DFT results

Formula	Symmetry	Method	Remark	CuInSeS–CuInTeS mixing energy (P1 endmembers as reference) [meV per atom]
Cu₄In₄Te₃SeS₄	P1	HSE06	doubtful: the k-mesh, or the interpolation on it, may be too coarse	6.568